First-principles data

crystal  case  method  remark  result
Si(001)-2×1 surface with a single subsurface Ge atom beneath the reactive site, otherwise clean  reaction SiH3* → SiH2* + H* (decomposition of an adsorbed fragment; the group's H moves to a surface Si atom that is three or more bonds from its site) at the two atoms of one dimer (Si-SiH3 and Si-H), surface supercell of 2.36 nm²  HSE06-D3(BJ)//r²SCAN+rVV10  r2SCAN+rVV10 missed its lab check on barriers; a bare dimer is flat rather than buckled in some state; a spin crossing wasn't calculated; a structure isn't fully relaxed  activation barrier 1.03 eV; reverse barrier 0.42 eV
clean bixbyite In<sub>2</sub>O<sub>3</sub>(111) surface  etch step Cl2(g) → Cl (on 1 In and 1 O) + Cl (on 2 In), with the surface's In-O parted (Cl2 breaking its Cl-Cl bond), in-plane cell area of 1.78 nm²  r²SCAN+rVV10  not checked against measurements; a barrierless path may exist; a lower path may exist  activation barrier (from the adsorbed state) 0.07 eV; transition-state energy (relative to the separated reactants) -0.60 eV; reverse barrier 0.88 eV; overall barrier (largest rise from any state to a later one) 0.07 eV
bare Al(111) facet  reaction N2H4 → NHNH2* + H* (dissociative adsorption), surface supercell of 1.10 nm²  rev-vdW-DF2//r²SCAN+rVV10  r2SCAN+rVV10 missed its lab check on barriers  activation barrier (from the adsorbed state) 0.90 eV; transition-state energy (relative to the separated reactants) 0.05 eV; reverse barrier 1.23 eV
OH-terminated α-cristobalite SiO<sub>2</sub>(101) with 4.9 OH nm⁻² as single silanols  reaction O-AlMe(OiPr)* + OH → O-AlMe(OCMe2)* + H2O (hydrogen abstraction by a radical; following O-H* + AlMe2(OiPr) → O-AlMe(OiPr)* + CH4; the grafted Al is bonded to one O and one OH of the surface), simulation cell of area 1.63 nm²  r²SCAN+rVV10  not checked against measurements; no saddle was found  activation barrier (from the start of the path) 0.00 eV; overall barrier (largest rise from any state to a later one, desorption included) 0.67 eV
amorphous GeSe  reaction Ge-Se + H2O → Ge-OH + H-Se of one molecule with one Ge-Se bond, at the bond with the lowest transition state found  PBE0-D3(BJ) on r²SCAN+rVV10 geometries  barely checked against measurements; a learned potential made the glass; probably about 0.2 eV too low, to judge by coupled cluster on molecules  activation barrier (from the molecule's lowest state beside the bond) 0.84 eV
NH<sub>2</sub>/NH-terminated β-Si<sub>3</sub>N<sub>4</sub>(0001) (6.0 NH<sub>2</sub>/nm², 6.0 NH/nm²)  etch step (*N)2(*NH)Si(CH3) + HF(g) + H2O(g) → (*N)2(*NH)SiF + CH4(g) + H2O(g) (HF replacing CH3, with H2O as the proton's relay), in-plane cell area of 1.50 nm²  HSE06-D3(BJ)//r²SCAN+rVV10  r2SCAN+rVV10 missed its lab check on barriers; a proton is already shared or passed in the adsorbed state  activation barrier (from the adsorbed state) 2.18 eV
Ge(111), with one H on each top Ge atom  etch step (*Ge)GeH(OH)2 + HF(g) → *GeH + GeHF(OH)2(g) (HF breaking the last Ge-Ge back bond), 1.25 nm² cell  HSE06-D3(BJ)//r²SCAN+rVV10  r2SCAN+rVV10 missed its lab check on barriers  activation barrier (from the adsorbed state) 2.03 eV; transition-state energy (relative to the separated reactants) 1.53 eV; reverse barrier (from the adsorbed products) 1.68 eV
bare GaSb(110) surface  etch step *Ga + *SbH2 + HF(g) → *Ga-F + SbH3(g) (HF turning SbH2 into SbH3; once the site has reacted with 2 HF), cell area 1.58 nm²  r²SCAN+rVV10  not checked against measurements; a higher saddle may lie on the way; the reference surface relaxed to a lower form  activation barrier (from the adsorbed state) 0.84 eV; transition-state energy (relative to the separated reactants) 0.31 eV; reverse barrier (from the adsorbed products) 0.14 eV
amorphous HfF4  ligand transfer F* + SiHCl(CH3)2 → H* + SiFCl(CH3)2, which hands H to a top Hf atom (originally bonded to 6 F), 1.39 nm² cell  rev-vdW-DF2//r²SCAN+rVV10  r2SCAN+rVV10 missed its lab check on barriers; one site of one small amorphous model  activation barrier (from the adsorbed state) 1.22 eV; transition-state energy (relative to the separated reactants) 0.53 eV; reverse barrier (from the adsorbed products) 0.20 eV; overall barrier (largest rise from any state to a later one, desorption included) 1.59 eV
amorphous Al<sub>2</sub>O<sub>3</sub> surface with an OH density of 7.2 nm⁻²  etch step *Al + *OH + HI(g) → *Al-I + H2O(g) (HI turning OH into H2O), cell area 1.11 nm²  rev-vdW-DF2//r²SCAN+rVV10  not checked against measurements; a higher saddle may lie on the way; a lower path may exist; one patch of a glass that a learned potential made; other bonds change too; the saddle covers only a later part of the step; the surface is metastable, as it has a lower form  activation barrier (from the start of the path) 0.02 eV; transition-state energy (relative to the separated reactants) -0.47 eV
clean Ge(001)-2×1  reaction Si2H6(g) → Si2H5* + H* (dissociative adsorption; Si2H5 goes to the P atom and H to the Ge atom) at the two atoms of one dimer (bare Ge and bare P), 2.56 nm² cell  RPBE//r²SCAN+rVV10  r2SCAN+rVV10 missed its lab check on barriers  activation barrier (from the adsorbed state) 0.48 eV; transition-state energy (relative to the separated reactants) 0.59 eV; reverse barrier 1.20 eV; overall barrier (largest rise from any state to a later one) 0.59 eV
bare monoclinic HfO2(-111)  reaction H2S → SH* + H* (dissociative adsorption), 1.31 nm² cell  RPBE//r²SCAN+rVV10  r2SCAN+rVV10 missed its lab check on barriers  activation barrier (from the adsorbed state) 0.05 eV; transition-state energy (relative to the separated reactants) -0.18 eV; reverse barrier 0.41 eV
Si(110), with one H on each top Si atom  etch step Cl2(g) → Cl (on the site's neighbour Si) + Cl (on the site's own Si), with the surface's Si-Si parted (the first reaction of Cl2 near the Si-Si back bond of (*Si)(*SiH)2SiH), 1.25 nm² cell  r²SCAN+rVV10  this method missed its lab check on barriers; another bond may react more easily  activation barrier (from the adsorbed state) 0.59 eV; transition-state energy (relative to the separated reactants) 0.37 eV; reverse barrier 2.95 eV; overall barrier (largest rise from any state to a later one) 0.59 eV
wurtzite ZnO(10-10) with a hydroxylated surface: terminal OH 3.0 nm⁻², bridging OH 3.0 nm⁻², H<sub>2</sub>O 3.0 nm⁻²  reaction O-H* + Ta(NMe2)5 → O-Ta(NMe2)4* + HNMe2 (first ligand exchange), surface supercell of 1.34 nm²  rev-vdW-DF2//r²SCAN+rVV10  r2SCAN+rVV10 missed its lab check on barriers; a barrierless path may exist; crowded by its periodic images  activation barrier (from the adsorbed state) 0.05 eV; transition-state energy (relative to the separated reactants) -0.63 eV; reverse barrier (from the adsorbed products) 0.32 eV
HfSiO<sub>4</sub> with an amorphous structure  reaction Si-O + CH3OH → Si-OCH3 + H-O of one molecule with one Si-O bond, for cleavage of one typical Si–O bond of length 1.66 Å, Si center bound to 4 O, departing O bound to 1 Si and 2 Hf, angles at O of 100° and 101° to the bond  rev-vdW-DF2 on r²SCAN+rVV10 geometries  barely checked against measurements; a learned potential made the glass; other bonds change too; probably about 0.2 eV too low, to judge by coupled cluster on molecules; the search is unsure in glasses with a metal; the highest of 2 saddles; includes the molecule's move from another atom, where it may react more easily; a higher saddle may lie on the way  activation barrier (from the molecule's lowest state beside the bond) 2.01 eV
beta-ZrF<sub>4</sub> (100)  ligand transfer F* + Al(CH3)2(OCH3) → OCH3* + AlF(CH3)2, which hands OCH3 to a top Zr atom (originally bonded to 6 F), cell area 1.54 nm²  r²SCAN+rVV10  this method missed its lab check on barriers; a higher saddle may lie on the way; a lower path may exist  activation barrier (from the adsorbed state) 0.38 eV; transition-state energy (relative to the separated reactants) -2.09 eV; reverse barrier (from the adsorbed products) 0.44 eV